Simulation summary

We ran r2SCAN on Pt3Si in P2_1/m, #11 and found that its elastic stiffness C44 is 81.8 GPa, its elastic stiffness C55 is 33.0 GPa, its elastic stiffness C66 is 69.8 GPa, its elastic stiffness C15 is 3.8 GPa, its elastic stiffness C25 is 7.1 GPa and its elastic stiffness C35 is 3.2 GPa.

When YZrB4 in P6/mmm, #191 is calculated with r2SCAN, the interband contribution to ε2 at 3 eV is 13 and the interband contribution to ε2 at 5 eV is 9.7.

When MgIrB4 in Pbam, #55 is calculated with r2SCAN, the avg. Bader vol. (Mg) is 5.2 Å³, the avg. Bader vol. (Ir) is 16.8 Å³ and the avg. Bader vol. (B) is 8.7 Å³.

When Mg2GaAl3 in R-3m, #166 is calculated with r2SCAN, the absorption cross section per particle volume (C_abs/V) for a small sphere immersed in water, 400 to 700 nm is 5.1 μm²/μm³ and the absorption cross section per particle volume (C_abs/V) for a small sphere immersed in water, 700 to 1350 nm is 1.6 μm²/μm³.

When Cs2NpBr2Cl4 in I4/mmm is calculated with r2SCAN+rVV10, the magnetic polarization J is 0.12 T.

When CrMnRuGe in F-43m, #216 is calculated with r2SCAN + spin-orbit coupling, the spin magnetization μ₀M is 0.22 T.

We ran r2SCAN+rVV10 shifted to the HSE06 gap on CsTl2LaBr6 in R3, #146 and found that its direct optical absorption onset E_onset at 1 μm⁻¹ is 4.93 eV, its calculated energy difference ΔE (absorption onset minus band gap) is 0.33 eV, its direct optical absorption onset E_onset at 10 μm⁻¹ is 5.38 eV, its α_direct at λ = 589 nm is 0.00 per μm and its η_max of an ideal 0.5 μm thick solar cell (direct transitions only) is 0.0 %.

We ran r2SCAN on Cu2PtSe4 in Imma and found that its avg. Im ε_inter for λ from 800 to 2500 nm is 20.

We ran r2SCAN on BaYMgNbO6 in P1, #1 and found that its Nb–O nearest-neighbor distance is 1.95 angstrom, its Mg–O nearest-neighbor distance is 2.08 angstrom, its Y–O nearest-neighbor distance is 2.30 angstrom and its Ba–O nearest-neighbor distance is 2.56 angstrom.

When C14H15NO6 in P-1 is calculated with HSE06, the calculated direct band gap is 3.43 eV and the calculated band gap in the presence of spin-orbit coupling is 3.43 eV.

When Sr2Pt3Zn4Al in P-4m2, #115 is calculated with r2SCAN, the CIELAB lightness L* is 82, the a* value is 1, the CIELAB b* is 8 and the colour coordinate C* (CIELAB) is 8.

When HfV2 in P63/mmc is calculated with r2SCAN, the magnetic moment is 0.00 μ_B/atom.

When RbNa2AsO4 in I-42m, #121 is calculated with r2SCAN, the electron effective mass is 0.45 m0.

When TiSnS4 in P2/m, #10 is calculated with r2SCAN+rVV10, the Drude plasma energy ħΩ_p is 0.49 eV, the Fermi velocity vF (rms) is 1.87 ×10⁵ m/s, the ρ·λ is 430 ×10⁻¹⁶ Ω m², the ωp,min is 0.41 eV, the Drude plasma energy (maximum over directions) is 0.54 eV and the resistivity–mean free path product along the best axis is 305 ×10⁻¹⁶ Ω m².

We ran r2SCAN on HfZrRh in I4mm, #107 and found that its absorption cross section per particle volume (C_abs/V) for a small sphere immersed in water, 400 to 700 nm is 13 μm²/μm³ and its absorption cross section per particle volume (C_abs/V) for a small sphere immersed in water, 700 to 1350 nm is 5.2 μm²/μm³.

When YPdF6 in P-1 is calculated with r2SCAN, the mean atomic volume is 14.8 Å³/atom.

We ran HSE06 on Cs3La2TbTe6 in C2/m, #12 (remark: 4f levels left out) and found that its calculated bandgap is 2.10 eV.

When Sr2NpVO6 in P2_1/c, #14 is calculated with r2SCAN+U, the Np spin moment magnitude (with SOC) is 1.75 μB, the V spin moment magnitude (with SOC) is 1.47 μB and the total spin magnetic moment with spin-orbit coupling is 3.88 μB per formula unit.

When ThNiAl4Si2 in P4/mmm, #123 is calculated with r2SCAN, the avg. Im ε_inter for λ from 800 to 2500 nm is 41.

We ran r2SCAN on Ba2Ga4AlGe3 in P-4m2, #115 and found that its density of electronic states at εF is 0.32 per eV per atom.

When FeVO4 in Pnc2, #30 is calculated with r2SCAN+U, the hole effective mass along b is 2.0 m0, the hole eff. mass (c direction) is 2.3 m0 and the hole effective mass along the a axis is 3.0 m0.

When Rb2K2Hg2O in C2/m is calculated with r2SCAN, the absorption cross section per particle volume (C_abs/V) for a small sphere immersed in water, 400 to 700 nm is 28 μm²/μm³ and the absorption cross section per particle volume (C_abs/V) for a small sphere immersed in water, 700 to 1350 nm is 19 μm²/μm³.

We ran r2SCAN on Sr3Rh3P in C2/m, #12 and found that its CIELAB lightness L* is 74, its a* value is -2, its CIELAB b* is 0.00 and its colour coordinate C* (CIELAB) is 2.

We ran r2SCAN+U on K3NpO2F5 in I41/a and found that its oxygen 2p occupation number per atom is 4.3, its normalized first moment of the occupied O 2p projected density of states about the VBM is -2.48 eV, its fluorine 2p occupation number per atom is 5.6 and its normalized first moment of the occupied F 2p projected density of states about the VBM is -2.35 eV.

We ran r2SCAN+rVV10 on NH4SbO2 in P2_1/c, #14 and found that its nitrogen 2p occupation number per atom is 4.3, its normalized first moment of the occupied N 2p projected density of states about the VBM is -7.36 eV, its hydrogen 1s occupation number per atom is 0.5, its normalized first moment of the occupied H 1s projected density of states about the VBM is -7.48 eV, its antimony 5s occupation number per atom is 1.4 and its normalized first moment of the occupied Sb 5s projected density of states about the VBM is -5.95 eV.

We ran r2SCAN on LuPuSe2 in R-3m, #166 and found that its magnetic moment is 1.47 μ_B/atom.

When LaScPd5Si2 in P4/mmm, #123 is calculated with r2SCAN, the absorption cross section per particle volume (C_abs/V) for a small sphere immersed in water, 400 to 700 nm is 18 μm²/μm³ and the absorption cross section per particle volume (C_abs/V) for a small sphere immersed in water, 700 to 1350 nm is 4.4 μm²/μm³.

When Fr4PtO4 in I4/m, #87 is calculated with r2SCAN+rVV10, the magnetic moment is 0.22 μ_B/atom.

We ran r2SCAN+rVV10 shifted to the HSE06 gap on BeSn2F6 in C2/c, #15 and found that its zero-frequency electronic refractive index is 1.71, its clamped-ion dielectric permittivity ε(∞) is 2.91, its RI at 589 nm is 1.74, its static electronic birefringence is 0.030, its double refraction for 589 nm light is 0.036 and its Abbe value is 28.

We ran r2SCAN+rVV10 on CsTlRe2O8 in P-3m1, #164 and found that its cesium 5p occupation number per atom is 6.0, its normalized first moment of the occupied Cs 5p projected density of states about the VBM is -5.70 eV, its thallium 6s occupation number per atom is 1.9, its normalized first moment of the occupied Tl 6s projected density of states about the VBM is -1.61 eV, its thallium 6p occupation number per atom is 0.4 and its normalized first moment of the occupied Tl 6p projected density of states about the VBM is -3.61 eV.

When Cs2Lu7CCl18 in R-3 is calculated with r2SCAN+rVV10, the mean Bader effective charge QB of Cs is 0.89 e, the mean Bader effective charge QB of Lu is 2.01 e, the mean Bader effective charge QB of C is -2.38 e and the mean Bader effective charge QB of Cl is -0.75 e.

We ran r2SCAN on MoNi6Cu in P4/mmm, #123 and found that its Drude plasma energy ħΩ_p is 2.79 eV, its Fermi velocity vF (rms) is 2.20 ×10⁵ m/s, its ρ·λ is 16.8 ×10⁻¹⁶ Ω m², its ωp,min is 2.14 eV, its Drude plasma energy (maximum over directions) is 3.07 eV and its resistivity–mean free path product along the best axis is 14.8 ×10⁻¹⁶ Ω m².